* Al5AuIrLa [Imm2], (1 0 0) slab, 10.3 Å thick film: GGA-PBEsol theoretical energy band gap 0.0 eV